Calculated properties

rutile (TiO2), Ir_Ti center, charge +1, spin 1, approx. D2h / PBEsol on HSE06 geometries / net spin on all the Ir atoms 0.96 electrons / net spin on all the O atoms 0.95 electrons / net spin on all the Ti atoms 0.08 electrons
beta-Si3N4, Ir_Si center, charge state -2, total spin 1/2, approximate point group C1 / PBEsol on HSE06 geometries (remark: the ground state is unsure) / net spin on all the Ir atoms 0.56 electrons / net spin on all the N atoms 0.33 electrons / net spin on all the Si atoms 0.10 electrons